[r2SCAN] Zr₅AgPb₃ (space group P6₃/mcm): formation energy = -0.3 eV/atom
[r2SCAN] Ca₂Pd₃ (space group Immm): formation energy = -0.7 eV/atom
[r2SCAN] Nd₃TaO₇ (space group Cmcm): formation energy = -3.6 eV/atom
[r²SCAN+rVV10] Ba₆Ge₂NF (space group Fm-3m): formation energy = -1.2 eV/atom
[r2SCAN] CaAuGa3 (space group I4mm): formation energy = -0.6 eV/atom
[r2SCAN] Sc₂Al₂Ge₂C (space group I4/mmm): formation energy = -0.6 eV/atom
[r²SCAN+rVV10] Cs₂KTlO₃ (space group C2/m): formation energy = -1.3 eV/atom
[r²SCAN+U] Na₂CrCl₂F₂ (space group P-1): formation energy = -2.3 eV/atom
[r²SCAN+rVV10] C₁₃H₉IN₂O₂ (space group P-1): formation energy = 0.0 eV/atom
[r2SCAN] Mg₅AuGa₄ (space group P4/mmm): formation energy = -0.2 eV/atom
[r²SCAN+rVV10] CsPbBiTe₃ (space group P2₁/m): formation energy = -0.6 eV/atom
[r2SCAN] ZrRhP (space group P2₁/m): formation energy = -1.4 eV/atom
[r²SCAN+rVV10] C14H8S4 (space group Cc): formation energy = 0.1 eV/atom
[r2SCAN] TaCuSn₂ (space group P4/nmm): formation energy = 0.2 eV/atom
[r2SCAN] Y₂ScMg₆ (space group P6/mmm): formation energy = 0.0 eV/atom
[r2SCAN] KAlH₂ (space group Cmcm): formation energy = -0.3 eV/atom